A substitutional N atom neighboring a substitutional Sn atom (NSi–SnSi) in diamond cubic Si (spin magnetic moments of 1 and 0 μB in charge states 0 and -1, respectively) was studied in HISS (remark: such values missed their lab check), where its relaxation energy (charge 0, from the geometry of charge -1) equals 0.29 eV, its Huang Rhys factor (charge 0, from the geometry of charge -1) equals 15, its effective phonon energy (charge 0, along the 0/-1 configuration coordinate) equals 19 meV, its relaxation energy (charge -1, from the geometry of charge 0) equals 0.20 eV, its Huang Rhys factor (charge -1, from the geometry of charge 0) equals 12 and its effective phonon energy (charge -1, along the 0/-1 configuration coordinate) equals 17 meV.
Within DD-r2SCAN, a substitutional Li impurity at the Ga site neighboring a substitutional Sc impurity at the Ga site (LiGa–ScGa) in alpha-GaN (spin magnetic moments of 3 and 2 μB in charge states +1 and 0, respectively) (remark: the same atoms are lower as another defect; the spin is unsure; from an extrapolated curve; such values missed their lab check) is found to have a relaxation energy (charge +1, from the geometry of charge 0) of 0.63 eV and a Huang Rhys factor (charge +1, from the geometry of charge 0) of 16.
Within HSE06, a substitutional Sc impurity at the Al site (ScAl) in sapphire (Al2O3) (spin magnetic moments of 1 and 0 μB in charge states +1 and 0, respectively) (remark: from an extrapolated curve; such values missed their lab check) is found to have a relaxation energy (charge +1, from the geometry of charge 0) of 1.21 eV and a Huang Rhys factor (charge +1, from the geometry of charge 0) of 21.
Within r²SCAN, Mg on Si's site next to interstitial C in 4H-SiC (P63mc) (on the quasi-cubic site of Si, net spin 0 μB at charge +2 and 1 μB at charge +1, in a metastable form at charge +2) (remark: it has rearranged away from the named sites; the same atoms are lower as another defect; such values missed their lab check) is found to have a relaxation energy (charge +2, from the geometry of charge +1) of 0.46 eV, a Huang Rhys factor (charge +2, from the geometry of charge +1) of 7.3, an effective phonon energy (charge +2, along the +2/+1 configuration coordinate) of 57 meV, a relaxation energy (charge +1, from the geometry of charge +2) of 0.48 eV, a Huang Rhys factor (charge +1, from the geometry of charge +2) of 7.8 and an effective phonon energy (charge +1, along the +2/+1 configuration coordinate) of 55 meV.
A substitutional Hf impurity at the In site neighboring interstitial O (Hf(In)–O(i)) in InGaZnO4 (No. 10) (ordered-cation cell, In site, coordination number 6 (O), d_avg = 2.19 Å, M = 1 μB (q = 0), M = 0 μB (q = -1)) was studied in HISS (remark: one charge is never the lowest (negative U); such values missed their lab check), where its relaxation energy (charge 0, from the geometry of charge -1) equals 1.52 eV, its Huang Rhys factor (charge 0, from the geometry of charge -1) equals 42, its effective phonon energy (charge 0, along the 0/-1 configuration coordinate) equals 33 meV, its relaxation energy (charge -1, from the geometry of charge 0) equals 1.88 eV, its Huang Rhys factor (charge -1, from the geometry of charge 0) equals 56 and its effective phonon energy (charge -1, along the 0/-1 configuration coordinate) equals 31 meV.
Within DD-r2SCAN, a substitutional Hf impurity at the Al site neighboring a N vacancy (HfAl–VN) in wurtzite AlN (spin magnetic moments of 0 and 1 μB in charge states +2 and +1, respectively) (remark: the pair isn't bound at some charges; such values missed their lab check) is found to have a relaxation energy (charge +2, from the geometry of charge +1) of 0.75 eV, a Huang Rhys factor (charge +2, from the geometry of charge +1) of 15, an effective phonon energy (charge +2, along the +2/+1 configuration coordinate) of 43 meV, a relaxation energy (charge +1, from the geometry of charge +2) of 0.77 eV, a Huang Rhys factor (charge +1, from the geometry of charge +2) of 14 and an effective phonon energy (charge +1, along the +2/+1 configuration coordinate) of 45 meV.
P on Si's site next to P on Si's site in beta-Si3N4 (P63/m) (net spin 1 μB at charge -1 and 0 μB at charge -2) was studied in DD-r2SCAN (remark: it has rearranged away from the named sites; one charge is never the lowest (negative U); such values missed their lab check), where its relaxation energy (charge -1, from the geometry of charge -2) equals 1.38 eV, its Huang Rhys factor (charge -1, from the geometry of charge -2) equals 27, its effective phonon energy (charge -1, along the -1/-2 configuration coordinate) equals 46 meV, its relaxation energy (charge -2, from the geometry of charge -1) equals 1.33 eV, its Huang Rhys factor (charge -2, from the geometry of charge -1) equals 22 and its effective phonon energy (charge -2, along the -1/-2 configuration coordinate) equals 54 meV.